r2SCAN+rVV10 gives niobium (110) surface, bare before adsorption, with 6.5 × 10¹⁴ I atoms/cm² adsorbed (periodic surface cell, 0.92 nm² in area) (remark: from a provisional projection) a mean ICOHP in the starting surface of the niobium–niobium back bonds that remain intact, surface Nb subsequently bonded to 1 added I of -2.13 eV and a back-bond strength as mean ICOHP after modification, intact Nb–Nb bonds of surface Nb bonded to 1 added I of -2.09 eV.